Calculated properties

Calculations on Ti on Mg's site in MgO in Fm-3m (charge +2, no free-carrier scattering) with PBEsol (partly with r2SCAN force constants) + T-matrix and Boltzmann transport (remark: the same calculation in r2SCAN missed its lab check on dopants that give free carriers; the defect's scattering is probably a little low) yield a lattice thermal conductivity at 300 K for a defect concentration of 1 × 10¹⁷ cm⁻³ of 54.2 W/(m·K), a lattice thermal conductivity at 300 K for a defect concentration of 1 × 10¹⁸ cm⁻³ of 54.1 W/(m·K), a κL at 300 K with 1 × 10¹⁹ defects/cm³ of 52.7 W/(m·K), a κ_latt(300 K) at a defect concentration of 1×10²⁰ cm⁻³ of 43.4 W/(m·K) and a lattice thermal conductivity at 300 K for a defect concentration of 1 × 10²¹ cm⁻³ of 24.9 W/(m·K).
With HSE06 (partly with r2SCAN force constants) + T-matrix and Boltzmann transport, we obtain for interstitial H in wurtzite GaN in P63mc (charge -1, no free-carrier scattering, averaged over directions) (remark: the same calculation in r2SCAN missed its lab check on dopants that give free carriers; the defect's scattering is probably a little low) a lattice thermal conductivity at 300 K for a defect concentration of 1 × 10¹⁷ cm⁻³ of 238 W/(m·K), a lattice thermal conductivity at 300 K for a defect concentration of 1 × 10¹⁸ cm⁻³ of 237 W/(m·K), a κL at 300 K with 1 × 10¹⁹ defects/cm³ of 224 W/(m·K), a κ_latt(300 K) at a defect concentration of 1×10²⁰ cm⁻³ of 158 W/(m·K) and a lattice thermal conductivity at 300 K for a defect concentration of 1 × 10²¹ cm⁻³ of 66.8 W/(m·K).
Calculations on Zr on Ga's site in ZnInGaO4 in R3m (ordered model, charge +1, no free-carrier scattering, 1e20 defects/cm³) with r2SCAN + T-matrix and Boltzmann transport (remark: this method missed its lab check on dopants that give free carriers; the defect's scattering is probably a little low; the real, disordered material conducts heat much less well) yield a lattice thermal conductivity perpendicular to the c axis at 300 K of 25.7 W/(m·K) and a phonon thermal conductivity parallel to the c-axis at T = 300 K of 19.0 W/(m·K).
With HSE06 (partly with r2SCAN force constants) + T-matrix and Boltzmann transport, we obtain for I on C's site in 4H-SiC in P63mc (4H polytype, hexagonal (h) C site, charge +3, no free-carrier scattering, 1e20 defects/cm³) (remark: the same calculation in r2SCAN missed its lab check on dopants that give free carriers; the defect's scattering is probably a little low; from a small supercell, whose images affect the defect strongly) a lattice thermal conductivity perpendicular to the c axis at 300 K of 147 W/(m·K) and a phonon thermal conductivity parallel to the c-axis at T = 300 K of 132 W/(m·K).